formula, symmetry, theory, remark, enthalpy of formation [eV/atom], measured
Ge6SSeTe4, P3m1, rVV10, -, -0.18, -
ordered HgSe0.375S0.125Te0.5, "C2, no. 5", optPBE-vdW, -, -0.09, -
CoNiIn12, "I4/mmm, no. 139", r2SCAN, -, 0.03, -
FeCo6Ni2, "Immm, no. 71", SevenNet-l3i5 (machine-learned potential), -, 0.01, -
Co11Pb3Si2, "P4/mmm, no. 123", PBEsol, -, 0.15, -
Sr2Ca2In2N, "I4_1/amd, no. 141", r2SCAN+D3(BJ)-ATM, doubtful: it includes the strain energy of another functional's geometry, -0.74, -
half-Heusler ErNiSb, "F-43m, no. 216", PBEsol, -, -0.85, -
ScAuCuGa, "F-43m, no. 216", HSE06, doubtful: it includes the strain energy of another functional's geometry, -0.55, -
A15 Mo3Si, "Pm-3n, no. 223", r2SCAN, -, -0.33, "formation enthalpy = -27.82 kcal/mol, or -0.3016 eV/atom (298 K)"
Sb6Se6TeS2, "Cm, no. 8", r2SCAN+D3(BJ), -, -0.26, -
Rb2CaZn2SeS3, "Cm, no. 8", HSE06, -, -1.37, -
Pb2HgF6, "Immm, no. 71", PBEsol, -, -2.04, -